rhombohedral Re6Co6Si (R-3m, rhombohedral)
functional: DFT-r2SCAN
ΔH_f: -0.04 eV per atom

monoclinic FeNb2Se4 (Cm, monoclinic)
functional: DFT-r2SCAN
ΔH_f: -0.74 eV per atom

monoclinic NiMnSiO5 (C2/c, monoclinic)
functional: r2SCAN+U
ΔH_f: -2.14 eV per atom

VOsP (Pnma), no spin
functional: DFT-r2SCAN
ΔH_f: -0.55 eV per atom

orthorhombic Ra2Sn (Pnma, orthorhombic)
functional: DFT-r2SCAN
ΔH_f: -0.63 eV per atom

tetragonal AgReO4 (silver perrhenate) (I-42m, tetragonal)
functional: DFT-r2SCAN
ΔH_f: -1.37 eV per atom
lab value: AgReO4 (I41/a): formation enthalpy = -176 kcal/mol, or -1.27 eV/atom (298 K)

hexagonal LuRhGe (P-62m, hexagonal)
functional: DFT-r2SCAN
ΔH_f: -1.03 eV per atom

rhombohedral NaTiSe2 (R-3m, rhombohedral)
functional: DFT-r2SCAN
ΔH_f: -1.40 eV per atom

tetragonal Li6RhBr8 (I4/mmm, tetragonal)
functional: r2SCAN+rVV10
ΔH_f: -1.45 eV per atom

trigonal K2Bi2SnSe6 (P-31m, trigonal)
functional: r2SCAN+rVV10
ΔH_f: -0.76 eV per atom

Sc3Al(BO3)4 (R32)
functional: DFT-r2SCAN
ΔH_f: -3.00 eV per atom

rocksalt cerium phosphide
functional: DFT-PBE
ΔH_f: -1.52 eV per atom

orthorhombic AuIrF7 (Imma, orthorhombic)
functional: DFT-PBE
ΔH_f: -1.28 eV per atom

Ba3InCl3F6 (P63/m)
functional: DFT-r2SCAN
ΔH_f: -3.41 eV per atom

KBaPtAs (Pnma)
functional: DFT-r2SCAN
ΔH_f: -0.85 eV per atom

tetragonal Sc2MnRh5B2 (P4/mbm, tetragonal)
functional: DFT-PBE
ΔH_f: -0.75 eV per atom